| Compound | Space group | Theory | Heat of formation [eV/atom] |
|---|---|---|---|
| Na2WCl6 | P21/c | r²SCAN+U+rVV10 | -1.53 |
| Mn2O5P | No. 15 | r²SCAN+U | -2.32 |
| SnGa2LiBr5 | No. 36 | r²SCAN+rVV10 | -0.86 |
| SnCu2BaGe | No. 129 | r2SCAN | -0.33 |
| Zn3IrCa2Ge4 | No. 115 | r2SCAN | -0.39 |
| Al3NbZr4 | No. 140 | r2SCAN | -0.43 |
| TaCrPtO6 | No. 102 | r²SCAN+U | -2.14 |
| Hf2USe6 | No. 12 | r²SCAN+rVV10 | -1.49 |
| Mg4GeS6 | No. 9 | r2SCAN | -1.29 |
| Al3AuNi2Zr3 | No. 189 | r2SCAN | -0.64 |
| ScEuGe | No. 139 | r2SCAN | -0.75 |
| CrSe3O9 | No. 9 | r2SCAN | -0.94 |
| ordered BaZn2Sn1.5Ge0.5 | No. 115 | r2SCAN | -0.44 |
| C2H4ClF6OSb | No. 14 | r²SCAN+rVV10 | -1.40 |
| Ti3W | P21/m | r2SCAN | 0.04 |
| SnV3Ta2 | No. 194 | r2SCAN | -0.08 |
| CuSm2As3O | No. 62 | r2SCAN | -1.63 |
| PdNiMgF6 | No. 102 | r²SCAN+U | -2.51 |
| InLa3B | No. 221 | r2SCAN | -0.27 |
| V5MgO12 | No. 1 | r²SCAN+U | -2.45 |
| ZnCuRhBa | No. 160 | r2SCAN | -0.29 |
| Zn9CuRu2 | No. 123 | r2SCAN | -0.13 |
| Mn3(SeO3)3·H2O | No. 2 | r²SCAN+U | -1.40 |
| CoNb8 | No. 139 | r2SCAN | -0.01 |
| Ce2HS2F | No. 187 | r2SCAN | -2.53 |
| BeLiRbTe2 | No. 119 | r²SCAN+rVV10 | -0.91 |
| GdOsB4 | Pbam | r2SCAN | -0.59 |
| CeAsO4F | No. 62 | r2SCAN | -2.59 |
| InScMnS3 | No. 62 | r2SCAN | -1.34 |
| VPuO3 | No. 2 | r²SCAN+U | -3.09 |
| Y3Cu4Sn4 | Immm | r2SCAN | -0.57 |
| Cu6Rh2Ni | No. 2 | r2SCAN | 0.04 |